Relaxed structures from a DFT study of Mg at the coincidence interface of Cu(111) with Ta-terminated rock-salt TaN(111)

They can include metastable forms and reference structures, such as a clean host or a free molecule. Learned potentials proposed many of the starting structures, and made any amorphous part.

A periodic cell (Cu90MgN27Ta36), relaxed in r2SCAN with the first 31 atoms held:
154
Lattice="8.849 2.1896 0 -6.3207 6.5687 0 -0.1344 -0.0832 24.7872" pbc="T T T"
N 7.215 2.768 20.003
N 2.068 4.055 20.027
N 5.17 4.877 20.002
N -0.067 6.263 20.035
N 3.069 7.155 19.972
N 1.239 1.227 20.11
N 4.241 1.917 20.127
N -2.952 5.534 20.111
N -0.879 3.367 20.163
Ta 1.726 5.855 21.244
Ta 2.958 0.715 21.276
Ta 5.993 1.456 21.348
Ta 3.802 3.659 21.331
Ta 0.859 2.966 21.392
Ta -4.254 4.325 21.374
Ta -1.238 5.134 21.383
Ta -6.3 6.526 21.372
Ta -2.135 2.138 21.494
Cu 2.815 2.217 23.488
Cu 1.881 4.418 23.471
Cu -4.516 6.466 23.514
Cu 0.386 6.465 23.469
Cu 2.893 6.743 23.49
Cu -1.986 6.762 23.5
Cu 0.352 1.827 23.629
Cu 7.64 2.165 23.6
Cu 5.226 2.514 23.591
Cu -0.539 4.129 23.614
Cu -2.955 4.54 23.603
Cu 4.375 4.782 23.573
Cu -2.065 2.259 23.967
Cu 3.166 3.793 0.806
Cu -0.68 5.919 0.815
Cu -5.774 5.998 0.817
Cu 1.851 5.961 0.796
Cu 1.878 1.555 0.885
Cu 4.347 1.592 0.878
Cu 0.673 3.703 0.9
Cu -3.18 6 0.887
Cu 4.402 6.067 0.878
Cu 0.487 8.118 0.89
Cu -0.674 1.535 1.03
Cu -1.9 3.815 1.035
Cu 5.602 3.798 1.016
Cu 0.59 5.232 2.903
Cu 3.115 5.241 2.894
Cu 1.849 7.421 2.896
Cu 0.62 0.849 2.984
Cu 3.12 0.859 2.99
Cu -0.65 3.043 3.001
Cu 1.883 3.041 2.954
Cu 4.361 3.036 2.983
Cu 6.896 3.022 2.999
Cu -4.475 5.261 2.951
Cu -1.944 5.264 2.995
Cu 5.63 5.258 3.002
Cu -0.697 7.404 2.952
Cu -1.943 2.311 5.019
Cu 0.61 2.318 5.032
Cu 5.633 2.299 5.027
Cu 8.191 2.3 4.998
Cu -3.216 4.521 5.044
Cu -0.671 4.509 5.013
Cu 1.855 4.516 4.993
Cu 4.359 4.51 5.018
Cu 0.59 6.685 4.984
Cu 3.108 6.696 4.992
Cu 3.11 2.321 5.062
Cu -4.458 6.699 5.074
Cu -1.946 6.698 5.069
Cu -0.651 1.57 7.027
Cu 5.609 3.767 7.045
Cu 0.61 8.137 7.033
Cu 4.359 1.597 7.128
Cu -1.938 3.778 7.051
Cu 0.611 3.793 7.065
Cu 3.086 3.792 7.117
Cu -5.716 5.945 7.107
Cu -0.661 5.959 7.085
Cu 1.844 5.971 7.09
Cu 4.346 5.977 7.074
Cu 1.852 1.589 7.16
Cu -3.196 5.966 7.174
Cu -0.615 3.026 9.024
Cu 6.908 3.064 8.987
Cu 5.612 5.267 9.031
Cu 0.564 0.764 9.178
Cu 4.288 3.136 9.195
Cu -1.858 5.202 9.174
Cu 0.652 5.204 9.21
Cu 3.096 5.267 9.216
Cu 1.894 7.397 9.188
Cu 3.073 0.838 9.268
Cu 1.807 3.019 9.258
Cu -4.427 5.187 9.267
Mg -0.652 7.48 9.297
Cu -1.955 2.309 10.849
Cu 7.713 2.194 11.241
Cu 0.434 1.935 11.289
Cu -0.411 4.207 11.253
Cu -2.824 4.563 11.286
Cu 4.473 4.904 11.297
Cu 2.936 2.293 11.36
Cu 5.343 2.653 11.357
Cu 2.015 4.496 11.399
Cu -4.403 6.542 11.362
Cu -1.9 6.801 11.421
Cu 2.981 6.832 11.405
Cu 0.502 6.488 11.456
Ta -1.964 2.338 13.321
Ta 0.193 0.155 13.459
Ta 5.989 1.513 13.546
Ta 1.011 3.065 13.527
Ta 3.898 3.704 13.535
Ta -4.1 4.54 13.494
Ta -1.147 5.255 13.524
Ta 3.088 0.874 13.572
Ta 1.818 5.94 13.71
N -0.34 1.826 14.747
N 5.681 3.334 14.673
N 1.442 7.802 14.725
N -2.404 3.961 14.752
N 3.648 5.47 14.78
N -4.505 6.2 14.81
N 2.615 2.492 14.948
N 0.388 4.616 14.907
N -1.625 6.885 14.945
Ta 2.232 4.325 15.982
Ta 0.208 6.472 15.997
Ta 7.248 2.803 16.148
Ta 3.056 7.16 16.144
Ta 1.23 1.197 16.187
Ta 4.465 2.163 16.17
Ta -0.881 3.36 16.202
Ta 5.238 4.927 16.155
Ta -2.954 5.554 16.195
N 3.095 0.862 17.183
N 1.016 3.046 17.268
N -1.11 5.265 17.26
N 3.751 3.792 17.436
N 1.735 5.873 17.494
N -0.281 7.963 17.477
N -0.027 -0.033 17.607
N -4.234 4.334 17.591
N -2.107 2.151 17.683
Ta -0.272 1.841 18.716
Ta 2.554 2.359 18.701
Ta 5.396 3.084 18.699
Ta -2.369 4.008 18.71
Ta 0.35 4.538 18.702
Ta -4.467 6.222 18.668
Ta -1.756 6.802 18.704
Ta 3.377 5.321 18.885
Ta 1.25 7.529 18.907

A periodic cell (Cu90MgN27Ta36), relaxed in r2SCAN with the first 31 atoms held:
154
Lattice="8.849 2.1896 0 -6.3207 6.5687 0 -0.1344 -0.0832 24.7872" pbc="T T T"
N 7.215 2.768 20.003
N 2.068 4.055 20.027
N 5.17 4.877 20.002
N -0.067 6.263 20.035
N 3.069 7.155 19.972
N 1.239 1.227 20.11
N 4.241 1.917 20.127
N -2.952 5.534 20.111
N -0.879 3.367 20.163
Ta 1.726 5.855 21.244
Ta 2.958 0.715 21.276
Ta 5.993 1.456 21.348
Ta 3.802 3.659 21.331
Ta 0.859 2.966 21.392
Ta -4.254 4.325 21.374
Ta -1.238 5.134 21.383
Ta -6.3 6.526 21.372
Ta -2.135 2.138 21.494
Cu 2.815 2.217 23.488
Cu 1.881 4.418 23.471
Cu -4.516 6.466 23.514
Cu 0.386 6.465 23.469
Cu 2.893 6.743 23.49
Cu -1.986 6.762 23.5
Cu 0.352 1.827 23.629
Cu 7.64 2.165 23.6
Cu 5.226 2.514 23.591
Cu -0.539 4.129 23.614
Cu -2.955 4.54 23.603
Cu 4.375 4.782 23.573
Cu -2.065 2.259 23.967
Cu 3.161 3.784 0.806
Cu -0.682 5.911 0.815
Cu 1.847 5.954 0.795
Cu 3.071 8.181 0.817
Cu 1.874 1.546 0.888
Cu 4.343 1.583 0.876
Cu 0.671 3.694 0.905
Cu -3.182 5.991 0.888
Cu 4.398 6.059 0.877
Cu 0.485 8.111 0.887
Cu -0.678 1.529 1.034
Cu -1.901 3.807 1.036
Cu 5.598 3.79 1.012
Cu -4.482 5.248 2.944
Cu 0.588 5.219 2.906
Cu 3.108 5.224 2.891
Cu -0.698 7.389 2.948
Cu 1.842 7.41 2.896
Cu 0.61 0.835 2.991
Cu 3.115 0.842 2.991
Cu -0.654 3.034 3.01
Cu 1.878 3.023 2.965
Cu 4.354 3.014 2.978
Cu 6.886 3.012 2.998
Cu -1.945 5.249 2.995
Cu 5.624 5.243 2.996
Cu -1.952 2.299 5.02
Cu 0.598 2.295 5.05
Cu 5.626 2.273 5.027
Cu 8.167 2.285 5.004
Cu -3.223 4.502 5.027
Cu -0.672 4.499 5.028
Cu 1.85 4.489 4.998
Cu 4.35 4.476 4.998
Cu 0.589 6.665 4.991
Cu 3.1 6.675 4.979
Cu 3.109 2.284 5.079
Cu -4.471 6.677 5.065
Cu -1.939 6.679 5.064
Cu -0.688 1.547 7.049
Cu 5.605 3.732 7.025
Cu 4.342 5.924 7.036
Cu 3.079 3.742 7.112
Cu -1.95 3.779 7.052
Cu 0.602 3.769 7.078
Cu -5.755 5.926 7.083
Cu 1.852 5.94 7.09
Cu -3.195 5.952 7.124
Cu -0.657 5.955 7.116
Cu 0.581 8.095 7.057
Cu 1.836 1.547 7.176
Cu 4.375 1.554 7.164
Cu -0.653 3.015 9.027
Cu 6.843 2.959 9.016
Cu 5.641 5.182 9.001
Cu 0.5 0.765 9.182
Cu 4.298 3.073 9.178
Cu -1.828 5.238 9.188
Cu 0.615 5.202 9.21
Cu 3.06 5.174 9.198
Cu 1.779 7.351 9.206
Cu 3.107 0.867 9.27
Cu 1.771 2.996 9.269
Mg -4.447 5.147 9.293
Cu -0.691 7.438 9.263
Cu -1.948 2.266 10.85
Cu 0.44 1.927 11.301
Cu 7.736 2.19 11.26
Cu 5.351 2.595 11.302
Cu -0.384 4.186 11.264
Cu -2.761 4.536 11.33
Cu 4.485 4.901 11.272
Cu 2.929 2.31 11.368
Cu 2.016 4.514 11.405
Cu 0.469 6.515 11.404
Cu -4.403 6.565 11.408
Cu -1.9 6.817 11.366
Cu 2.951 6.831 11.45
Ta -1.954 2.362 13.321
Ta 0.196 0.16 13.478
Ta 5.994 1.524 13.538
Ta 1.017 3.07 13.532
Ta 3.904 3.711 13.52
Ta -4.098 4.548 13.492
Ta -1.142 5.264 13.522
Ta 3.106 0.878 13.572
Ta 1.805 5.944 13.708
N 5.685 3.344 14.658
N 1.441 7.806 14.735
N -0.339 1.834 14.752
N -2.403 3.973 14.758
N 3.643 5.475 14.767
N -4.496 6.207 14.813
N 2.624 2.497 14.945
N 0.389 4.617 14.911
N -1.617 6.89 14.947
Ta 2.239 4.329 15.982
Ta 0.21 6.472 15.997
Ta 7.242 2.81 16.146
Ta 3.063 7.16 16.144
Ta 1.235 1.202 16.19
Ta 4.471 2.17 16.162
Ta -0.88 3.364 16.206
Ta 5.233 4.926 16.151
Ta -2.955 5.561 16.2
N 3.101 0.87 17.184
N 1.018 3.051 17.267
N -1.109 5.268 17.262
N 3.752 3.79 17.439
N 1.737 5.875 17.495
N -0.282 7.966 17.476
N -0.03 -0.03 17.602
N -4.232 4.332 17.593
N -2.108 2.154 17.682
Ta -0.27 1.841 18.715
Ta 2.552 2.359 18.703
Ta 5.398 3.086 18.702
Ta -2.368 4.009 18.71
Ta 0.35 4.539 18.702
Ta -4.468 6.222 18.665
Ta -1.756 6.804 18.705
Ta 3.378 5.321 18.887
Ta 1.25 7.53 18.906

A periodic cell (Cu90MgN27Ta36), relaxed in r2SCAN with the first 31 atoms held:
154
Lattice="8.849 2.1896 0 -6.3207 6.5687 0 -0.1344 -0.0832 24.7872" pbc="T T T"
N 7.215 2.768 20.003
N 2.068 4.055 20.027
N 5.17 4.877 20.002
N -0.067 6.263 20.035
N 3.069 7.155 19.972
N 1.239 1.227 20.11
N 4.241 1.917 20.127
N -2.952 5.534 20.111
N -0.879 3.367 20.163
Ta 1.726 5.855 21.244
Ta 2.958 0.715 21.276
Ta 5.993 1.456 21.348
Ta 3.802 3.659 21.331
Ta 0.859 2.966 21.392
Ta -4.254 4.325 21.374
Ta -1.238 5.134 21.383
Ta -6.3 6.526 21.372
Ta -2.135 2.138 21.494
Cu 2.815 2.217 23.488
Cu 1.881 4.418 23.471
Cu -4.516 6.466 23.514
Cu 0.386 6.465 23.469
Cu 2.893 6.743 23.49
Cu -1.986 6.762 23.5
Cu 0.352 1.827 23.629
Cu 7.64 2.165 23.6
Cu 5.226 2.514 23.591
Cu -0.539 4.129 23.614
Cu -2.955 4.54 23.603
Cu 4.375 4.782 23.573
Cu -2.065 2.259 23.967
Cu 3.158 3.791 0.807
Cu -0.688 5.92 0.815
Cu 1.842 5.961 0.796
Cu 3.064 8.188 0.816
Cu 1.867 1.553 0.888
Cu 4.338 1.591 0.878
Cu 0.666 3.703 0.904
Cu -3.189 6 0.885
Cu 4.393 6.066 0.874
Cu 0.478 8.119 0.892
Cu -0.684 1.536 1.034
Cu -1.907 3.816 1.032
Cu 5.594 3.797 1.015
Cu 0.577 5.234 2.903
Cu 3.102 5.238 2.891
Cu -4.494 5.258 2.941
Cu 1.831 7.42 2.899
Cu 0.597 0.844 2.99
Cu 3.103 0.856 2.991
Cu -0.664 3.048 3.004
Cu 1.869 3.036 2.958
Cu 4.348 3.03 2.984
Cu 6.88 3.022 3.006
Cu -1.961 5.267 2.99
Cu 5.619 5.258 2.994
Cu -0.712 7.405 2.959
Cu -1.957 2.314 5.02
Cu 0.585 2.312 5.032
Cu 5.613 2.297 5.044
Cu 8.159 2.293 5.019
Cu -3.241 4.521 5.028
Cu -0.696 4.525 5.008
Cu 1.836 4.508 4.986
Cu 4.35 4.507 5.004
Cu 0.568 6.683 4.996
Cu 3.083 6.688 4.987
Cu 3.098 2.307 5.069
Cu -4.49 6.682 5.058
Cu -1.97 6.7 5.08
Cu -0.681 1.559 7.048
Cu -1.976 3.801 7.032
Cu 0.559 3.8 7.04
Cu 5.605 3.778 7.046
Cu 1.825 1.554 7.125
Cu 3.084 3.787 7.087
Cu -5.761 5.927 7.114
Cu 1.823 5.95 7.091
Cu -0.696 5.986 7.108
Cu 4.321 5.973 7.061
Cu 0.565 8.115 7.07
Cu 4.348 1.59 7.18
Cu -3.24 5.961 7.159
Cu -0.739 3.029 8.999
Cu 6.852 2.996 9.018
Cu 5.583 5.293 9.029
Cu 0.516 0.724 9.196
Cu 4.334 3.129 9.182
Cu -1.886 5.26 9.169
Cu 0.555 5.283 9.194
Cu 3.078 5.299 9.216
Cu 1.797 7.385 9.207
Cu 3.118 0.825 9.271
Mg 1.752 3.033 9.29
Cu -4.462 5.207 9.257
Cu -0.692 7.479 9.275
Cu -1.995 2.281 10.85
Cu -0.403 4.186 11.234
Cu 0.384 1.9 11.341
Cu 7.71 2.188 11.272
Cu 5.341 2.586 11.313
Cu -2.825 4.555 11.271
Cu 4.464 4.877 11.291
Cu 2.943 2.302 11.419
Cu 2.021 4.541 11.448
Cu 0.485 6.513 11.412
Cu -4.393 6.559 11.356
Cu -1.884 6.81 11.375
Cu 2.993 6.847 11.4
Ta -1.932 2.35 13.32
Ta 0.206 0.15 13.476
Ta 5.997 1.514 13.546
Ta 1.024 3.065 13.532
Ta 3.91 3.706 13.541
Ta -4.086 4.54 13.485
Ta -1.137 5.255 13.51
Ta 3.104 0.86 13.575
Ta 1.82 5.954 13.71
N 5.698 3.341 14.658
N 1.446 7.81 14.737
N -0.328 1.826 14.757
N -2.395 3.965 14.752
N 3.652 5.477 14.767
N -4.494 6.194 14.818
N 2.623 2.487 14.948
N 0.4 4.618 14.908
N -1.615 6.881 14.945
Ta 2.248 4.324 15.984
Ta 0.213 6.471 15.995
Ta 7.245 2.81 16.147
Ta 5.236 4.924 16.149
Ta 3.06 7.152 16.144
Ta 1.242 1.198 16.196
Ta 4.471 2.168 16.16
Ta -0.875 3.362 16.204
Ta -2.946 5.553 16.199
N 3.108 0.864 17.186
N 1.022 3.05 17.267
N -1.103 5.265 17.263
N 3.755 3.787 17.443
N 1.737 5.871 17.494
N -0.281 7.965 17.473
N -0.028 -0.033 17.601
N -4.231 4.332 17.591
N -2.109 2.155 17.681
Ta -0.271 1.839 18.714
Ta 2.552 2.356 18.703
Ta 5.401 3.083 18.703
Ta -2.368 4.01 18.709
Ta 0.353 4.538 18.704
Ta -4.468 6.222 18.666
Ta -1.753 6.801 18.706
Ta 3.379 5.322 18.888
Ta 1.251 7.529 18.903

A periodic cell (Cu90MgN27Ta36), relaxed in r2SCAN with the first 31 atoms held:
154
Lattice="8.849 2.1896 0 -6.3207 6.5687 0 -0.1344 -0.0832 24.7872" pbc="T T T"
N 7.215 2.768 20.003
N 2.068 4.055 20.027
N 5.17 4.877 20.002
N -0.067 6.263 20.035
N 3.069 7.155 19.972
N 1.239 1.227 20.11
N 4.241 1.917 20.127
N -2.952 5.534 20.111
N -0.879 3.367 20.163
Ta 1.726 5.855 21.244
Ta 2.958 0.715 21.276
Ta 5.993 1.456 21.348
Ta 3.802 3.659 21.331
Ta 0.859 2.966 21.392
Ta -4.254 4.325 21.374
Ta -1.238 5.134 21.383
Ta -6.3 6.526 21.372
Ta -2.135 2.138 21.494
Cu 2.815 2.217 23.488
Cu 1.881 4.418 23.471
Cu -4.516 6.466 23.514
Cu 0.386 6.465 23.469
Cu 2.893 6.743 23.49
Cu -1.986 6.762 23.5
Cu 0.352 1.827 23.629
Cu 7.64 2.165 23.6
Cu 5.226 2.514 23.591
Cu -0.539 4.129 23.614
Cu -2.955 4.54 23.603
Cu 4.375 4.782 23.573
Cu -2.065 2.259 23.967
Cu 3.162 3.789 0.806
Cu -0.683 5.916 0.815
Cu 1.847 5.958 0.797
Cu 3.071 8.185 0.816
Cu 1.873 1.552 0.887
Cu 4.344 1.588 0.878
Cu 0.671 3.701 0.904
Cu -3.184 5.996 0.887
Cu 4.397 6.063 0.877
Cu 0.485 8.115 0.891
Cu -0.677 1.534 1.031
Cu -1.904 3.813 1.032
Cu 5.599 3.792 1.012
Cu 0.586 5.229 2.907
Cu 3.108 5.233 2.895
Cu -4.484 5.255 2.946
Cu 1.843 7.416 2.9
Cu 0.609 0.843 2.988
Cu 3.114 0.852 2.987
Cu -0.657 3.045 3.001
Cu 1.878 3.034 2.959
Cu 4.356 3.026 2.981
Cu 6.893 3.018 2.998
Cu 5.622 5.248 2.994
Cu -1.949 5.258 2.993
Cu -0.7 7.398 2.953
Cu -1.95 2.307 5.014
Cu 0.59 2.315 5.029
Cu 5.636 2.293 5.024
Cu 8.178 2.29 5.014
Cu -3.227 4.503 5.024
Cu -0.678 4.515 5.023
Cu 1.847 4.503 4.998
Cu 4.35 4.495 5.014
Cu 0.584 6.678 4.995
Cu 3.099 6.685 4.992
Cu 3.109 2.303 5.067
Cu -4.473 6.688 5.061
Cu -1.952 6.69 5.067
Cu -0.684 1.554 7.04
Cu -1.944 3.776 7.043
Cu 5.61 3.77 7.036
Cu 1.816 1.587 7.125
Cu 4.395 1.587 7.127
Cu 0.591 3.792 7.072
Cu 3.076 3.761 7.121
Cu -5.728 5.932 7.117
Cu -3.218 5.926 7.122
Cu -0.676 5.978 7.117
Cu 1.841 5.952 7.088
Cu 4.333 5.953 7.068
Cu 0.594 8.112 7.063
Cu -0.644 2.998 9.023
Cu 6.836 2.994 9.012
Cu 5.623 5.279 9.027
Cu 0.492 0.743 9.179
Cu 4.321 3.147 9.174
Cu -1.83 5.205 9.166
Cu 0.608 5.235 9.207
Cu 3.075 5.242 9.213
Cu 1.833 7.373 9.202
Mg 3.103 0.845 9.283
Cu 1.767 3.065 9.268
Cu -4.48 5.147 9.265
Cu -0.628 7.447 9.27
Cu -1.965 2.279 10.851
Cu 0.45 1.937 11.283
Cu 7.74 2.2 11.261
Cu 5.348 2.569 11.287
Cu -0.42 4.2 11.253
Cu -2.835 4.56 11.26
Cu 4.477 4.866 11.291
Cu 2.921 2.335 11.418
Cu 1.995 4.517 11.398
Cu -4.417 6.521 11.407
Cu 0.498 6.523 11.403
Cu -1.859 6.8 11.422
Cu 2.989 6.815 11.4
Ta -1.944 2.356 13.317
Ta 0.2 0.163 13.477
Ta 5.996 1.518 13.54
Ta 1.019 3.07 13.531
Ta 3.91 3.713 13.543
Ta -4.088 4.546 13.486
Ta -1.139 5.254 13.527
Ta 3.1 0.871 13.573
Ta 1.817 5.947 13.689
N 5.697 3.341 14.659
N 1.447 7.801 14.723
N -0.334 1.833 14.757
N -2.401 3.966 14.76
N 3.646 5.483 14.766
N -4.497 6.197 14.82
N 2.619 2.491 14.949
N 0.401 4.624 14.916
N -1.617 6.888 14.947
Ta 2.247 4.328 15.986
Ta 0.213 6.48 16.001
Ta 7.245 2.803 16.145
Ta 5.232 4.921 16.149
Ta 3.051 7.152 16.144
Ta 1.238 1.198 16.196
Ta 4.469 2.169 16.161
Ta -0.877 3.363 16.207
Ta -2.949 5.559 16.204
N 3.104 0.869 17.188
N 1.02 3.05 17.269
N -1.104 5.267 17.262
N 3.753 3.787 17.444
N 1.734 5.871 17.498
N -0.285 7.967 17.479
N -0.029 -0.033 17.604
N -4.234 4.332 17.588
N -2.109 2.152 17.676
Ta -0.272 1.839 18.714
Ta 2.551 2.358 18.704
Ta 5.398 3.087 18.704
Ta -2.369 4.009 18.708
Ta 0.35 4.539 18.704
Ta -4.469 6.221 18.665
Ta -1.755 6.799 18.706
Ta 3.378 5.322 18.887
Ta 1.251 7.529 18.905

A periodic cell (Cu90MgN27Ta36), relaxed in r2SCAN with the first 31 atoms held:
154
Lattice="8.849 2.1896 0 -6.3207 6.5687 0 -0.1344 -0.0832 24.7872" pbc="T T T"
N 7.215 2.768 20.003
N 2.068 4.055 20.027
N 5.17 4.877 20.002
N -0.067 6.263 20.035
N 3.069 7.155 19.972
N 1.239 1.227 20.11
N 4.241 1.917 20.127
N -2.952 5.534 20.111
N -0.879 3.367 20.163
Ta 1.726 5.855 21.244
Ta 2.958 0.715 21.276
Ta 5.993 1.456 21.348
Ta 3.802 3.659 21.331
Ta 0.859 2.966 21.392
Ta -4.254 4.325 21.374
Ta -1.238 5.134 21.383
Ta -6.3 6.526 21.372
Ta -2.135 2.138 21.494
Cu 2.815 2.217 23.488
Cu 1.881 4.418 23.471
Cu -4.516 6.466 23.514
Cu 0.386 6.465 23.469
Cu 2.893 6.743 23.49
Cu -1.986 6.762 23.5
Cu 0.352 1.827 23.629
Cu 7.64 2.165 23.6
Cu 5.226 2.514 23.591
Cu -0.539 4.129 23.614
Cu -2.955 4.54 23.603
Cu 4.375 4.782 23.573
Cu -2.065 2.259 23.967
Cu 3.163 3.795 0.806
Cu -0.684 5.923 0.813
Cu -5.779 6.002 0.818
Cu 1.847 5.965 0.795
Cu 1.872 1.557 0.888
Cu 4.342 1.594 0.877
Cu 0.672 3.707 0.901
Cu -3.184 6.003 0.887
Cu 4.399 6.07 0.875
Cu 0.483 8.122 0.891
Cu -0.678 1.539 1.035
Cu -1.901 3.817 1.032
Cu 5.598 3.8 1.014
Cu 0.584 5.241 2.899
Cu 3.11 5.246 2.89
Cu -4.484 5.266 2.949
Cu 1.84 7.428 2.898
Cu 0.609 0.853 2.995
Cu 3.111 0.861 2.992
Cu 1.878 3.043 2.958
Cu 4.354 3.037 2.981
Cu 6.889 3.027 3.002
Cu -0.65 3.054 3.003
Cu -1.95 5.266 2.99
Cu 5.625 5.262 2.996
Cu -0.706 7.41 2.953
Cu -1.941 2.324 5.009
Cu 0.605 2.325 5.044
Cu 5.623 2.306 5.031
Cu 8.172 2.305 5.018
Cu -3.229 4.525 5.034
Cu -0.675 4.527 5.016
Cu 1.841 4.525 4.979
Cu 4.352 4.515 5.006
Cu 0.576 6.697 4.989
Cu 3.095 6.704 4.987
Cu 3.108 2.316 5.069
Cu -4.474 6.702 5.08
Cu -1.957 6.694 5.066
Cu -0.663 1.578 7.04
Cu -1.945 3.807 7.034
Cu 5.624 3.796 7.025
Cu 4.371 1.567 7.134
Cu 0.592 3.807 7.069
Cu 3.061 3.804 7.081
Cu -5.745 5.951 7.119
Cu -0.673 5.984 7.109
Cu 1.827 5.982 7.077
Cu 4.325 5.976 7.063
Cu 0.572 8.137 7.064
Cu 1.853 1.598 7.176
Cu -3.226 5.96 7.165
Cu -0.683 3.044 9.016
Cu 6.902 3.02 9.006
Cu 5.618 5.359 9.016
Cu 0.556 0.772 9.189
Mg 4.291 3.121 9.242
Cu 0.602 5.243 9.202
Cu -1.859 5.288 9.178
Cu 3.048 5.322 9.199
Cu 1.812 7.419 9.203
Cu 3.082 0.819 9.267
Cu 1.716 3.033 9.267
Cu -4.477 5.21 9.264
Cu -0.644 7.452 9.264
Cu -2.011 2.313 10.833
Cu -0.414 4.213 11.246
Cu 0.386 1.942 11.295
Cu 7.705 2.213 11.265
Cu -2.818 4.606 11.285
Cu 4.467 4.943 11.319
Cu 2.864 2.299 11.393
Cu 5.351 2.627 11.432
Cu 2.009 4.524 11.374
Cu 0.481 6.529 11.413
Cu -4.408 6.561 11.361
Cu -1.882 6.867 11.362
Cu 2.972 6.86 11.402
Ta -1.951 2.336 13.31
Ta 0.206 0.161 13.46
Ta 1.018 3.068 13.526
Ta 3.902 3.701 13.531
Ta -4.093 4.543 13.5
Ta -1.141 5.26 13.511
Ta 3.107 0.868 13.563
Ta 6.013 1.505 13.6
Ta 1.82 5.94 13.682
N -0.334 1.827 14.748
N 5.685 3.349 14.675
N -2.393 3.963 14.743
N 1.479 7.797 14.74
N 3.642 5.473 14.767
N -4.498 6.209 14.806
N 2.624 2.49 14.944
N 0.395 4.619 14.903
N -1.632 6.872 14.949
Ta 2.241 4.327 15.979
Ta 0.205 6.473 15.99
Ta 3.073 7.158 16.145
Ta 1.24 1.199 16.188
Ta 4.47 2.159 16.168
Ta 7.253 2.81 16.15
Ta -0.877 3.361 16.197
Ta 5.239 4.935 16.152
Ta -2.953 5.55 16.191
N 3.102 0.861 17.184
N 1.019 3.05 17.264
N -1.106 5.265 17.258
N 3.756 3.791 17.434
N 1.738 5.876 17.488
N -0.277 7.962 17.475
N -0.026 -0.033 17.603
N -4.231 4.332 17.602
N -2.109 2.153 17.68
Ta -0.269 1.843 18.714
Ta 2.551 2.36 18.7
Ta 5.399 3.081 18.701
Ta -2.367 4.01 18.711
Ta 0.352 4.536 18.701
Ta -4.467 6.223 18.668
Ta -1.752 6.802 18.705
Ta 3.379 5.319 18.887
Ta 1.251 7.528 18.905
